| formula | case | method | remark | magnitude of the vacuum-level step across the film [eV] | change in ionization potential relative to the bare film (from the bulk VBM, averaged over both surfaces) [eV] |
|---|---|---|---|---|---|
| unsupported 6-cation-layer HfO2 (100) slab cleaved from the centrosymmetric orthorhombic Pbcn phase | top and bottom surfaces each with 2 H2O added per 30 Å², Miller indices of the 4.9 × 5.7 × 5.2 Å cell | r²SCAN+rVV10 | not checked against measurements; sensitive to the arrangement of H | 0.00 | -0.57 |
| a free-standing (001) film of 6 cation layers cut from monoclinic (P21/c) Hf0.5Zr0.5O2 | Hf and Zr in alternate planes, with 3 H2O taken up on each face per 27 Å² cell | HSE06 on r²SCAN+rVV10 geometries | not checked against measurements; some molecules are loosely bound and turn easily; sensitive to the arrangement of H | 0.24 | -1.84 |